rhombohedral Cd<sub>2</sub>Zn<sub>4</sub>S<sub>5</sub>Se in R3m by HSE06 hybrid DFT => frequency of the lowest Γ-point optical mode (negative values denote imaginary frequencies) 30.76 cm^-1
tetragonal zinc telluride (ZnTe) in I4/m by GGA-PBEsol => frequency of the lowest Γ-point optical mode (negative values denote imaginary frequencies) 32.17 cm^-1
tetragonal AgCu in P4/mmm by PET-OMAD-S (machine-learned potential) => frequency of the lowest Γ-point optical mode (negative values denote imaginary frequencies) 153.2 cm^-1
CaMn2As2 in P-3m1, +1% biaxial strain in the (0001) plane by r2SCAN meta-GGA (remark: not the ground state) => frequency of the lowest Γ-point optical mode (negative values denote imaginary frequencies) 91.55 cm^-1
Y2H2SeS3 in Pm, +0.75% uniaxial strain along [010] by r2SCAN+D3(BJ) => frequency of the lowest Γ-point optical mode (negative values denote imaginary frequencies) 63.36 cm^-1
LaAu4Sb in F-43m by PET-OMat-S (machine-learned potential) => frequency of the lowest Γ-point optical mode (negative values denote imaginary frequencies) 29.66 cm^-1
monoclinic Rb<sub>2</sub>GeSeTe in P2<sub>1</sub>/m by r2SCAN meta-GGA => frequency of the lowest Γ-point optical mode (negative values denote imaginary frequencies) 25.04 cm^-1, relative permittivity ε<sub>r</sub> (electronic contribution, averaged over directions) 5.052, directionally averaged long-wavelength refractive index 2.248
hexagonal LiAgRuH<sub>6</sub> in P-6m2 by PET-OMat-S (machine-learned potential) => frequency of the lowest Γ-point optical mode (negative values denote imaginary frequencies) -293.0 cm^-1
trigonal HgB<sub>2</sub>C<sub>8</sub>N<sub>8</sub> in P-3m1, -1.5% biaxial strain in the (0001) plane by rVV10 => frequency of the lowest Γ-point optical mode (negative values denote imaginary frequencies) -34.99 cm^-1
monoclinic TaWRu<sub>4</sub>Rh<sub>2</sub> in C2/m by PET-MAD-S 1.6 (machine-learned potential) => frequency of the lowest Γ-point optical mode (negative values denote imaginary frequencies) 62.12 cm^-1
orthorhombic Nb<sub>2</sub>Sn in Cmmm by SevenNet-0 (machine-learned potential) => frequency of the lowest Γ-point optical mode (negative values denote imaginary frequencies) 64.48 cm^-1
orthorhombic TaW<sub>5</sub> in Cmmm, -1.2% uniaxial strain along [001] by r2SCAN meta-GGA => frequency of the lowest Γ-point optical mode (negative values denote imaginary frequencies) 152.8 cm^-1